AuGaS2 (gold gallium sulfide) (I-42d)
functional: PBEsol+SOC
remark: doubtful: the gap is so narrow that the bands may be crossed or inverted
theoretical minimum vertical band gap: 0.059 eV